Simulation summary

With HSEsol, we obtain for ScGaAl2O6 in R3 (+4.5% biaxial strain in the (0001) plane) a calculated smallest direct gap of 4.825 eV.

Calculations on a 2D sheet of SnTe with HSE06@PBE yield a calculated smallest direct gap of 1.014 eV.

With GW (G₀W₀@PBE), we obtain for hexagonal Li3Bi in P63/mmc a calculated smallest direct gap of 1.575 eV.

With DFT-LDA, we obtain for monoclinic In2GaAl3N6 in Cm a calculated smallest direct gap of 1.454 eV.

Calculations on delta-CsPbI3 in Pnma with PBE0@PBE yield a calculated smallest direct gap of 3.888 eV.

With RPBE, we obtain for Ga3YN4 in P-43m a calculated smallest direct gap of 2.027 eV.

With B3LYP, we obtain for trigonal SnGe3Si8 in P3m1 (remark: doubtful: the step to a band edge, which was taken from another method's bands, may not hold here) a calculated smallest direct gap of 1.345 eV.

Calculations on tetragonal ScTaO4 in P-4m2 (3 GPa) with HSE06 hybrid DFT yield a calculated smallest direct gap of 4.439 eV.

Calculations on rhombohedral MgInAlO4 in R3m (+1.6% equibiaxial strain in (0001)) with GGA-PBE yield a calculated smallest direct gap of 2.761 eV.

Calculations on trigonal ordered CuIn0.5Al0.5O2 in P-3m1 with HSE06 hybrid DFT yield a calculated smallest direct gap of 3.148 eV.

As measured, TlGaS2 (monoclinic, C2/c) has a smallest direct gap of 2.62 eV (single crystal, low temperature, exciton peak plus estimated exciton binding energy, exciton absorption). Calculations on hexagonal TlGaS2 in P-6m2 with HSE06@PBE yield a calculated smallest direct gap of 0.904 eV.

Calculations on trigonal GaAl2Sb3 in P3m1 with GGA-PBEsol yield a calculated smallest direct gap of 0.480 eV.

With GGA-PBEsol, we obtain for cubic CsKSiF6 in F-43m (uniaxial [110] strain of +1.5%, laterally clamped) a calculated smallest direct gap of 7.085 eV.

Calculations on rhombohedral ordered Mg0.5Cd0.5S0.5Te0.5 in R3m (+1% (11-20) biaxial strain, out-of-plane dimension fixed) with PBE0@PBE yield a calculated smallest direct gap of 2.050 eV.

Calculations on HfZr2TiO8 in I-42m (-1.5% uniaxial strain along [100]) with GGA-PBEsol yield a calculated smallest direct gap of 3.556 eV.

With PW91, we obtain for a sheet of Mg2SiSe6S (+0.75% biaxial strain in its plane) (remark: doubtful: the cells may differ in a second way, such as a distortion that only some of them made, so their differences needn't come from the stated change) a calculated smallest direct gap of 1.012 eV.